DFT results

crystal  space group  case  method  remark  ²⁹Si Fermi contact term [MHz]  anisotropic ²⁹Si hyperfine constant b (A∥ = a + 2b) [MHz]
diamond cubic Si  Fd-3m  Au on Si's site next to interstitial H, charge +1, spin 1/2, about C1 symmetry, nucleus: Si with 3 Si at 2.32 to 2.39 Å and 1 Au at 2.36 Å, 4.01 Å from the atom with the most spin  r2SCAN on HSE06 geometries  the isotropic part lacks core polarization  -9.11  -6.42
4H-SiC  P63mc  P on C's site next to interstitial H, 4H polytype, charge +1, spin 1/2, on the hexagonal site of C, about Cs symmetry, nucleus: Si with 4 C at 1.87 to 1.89 Å, 4.08 Å from the atom with the most spin, mean of 2 alike  DD-PBE0 on HSE06 geometries  this charge is never the stable one; the isotropic part lacks core polarization  -15.7  -1.63
beta-Si3N4  P63/m  N vacancy complexed with a P substitutional on Si, charge +1, spin 1/2, on the N site with 3 Si at a mean 1.74 Å, about C1 symmetry, nucleus: Si with 3 N at 1.72 to 1.75 Å, 3.1 Å from the atom with the most spin  PBEsol on HSE06 geometries  this charge is never the stable one; the isotropic part lacks core polarization  -138  -12.8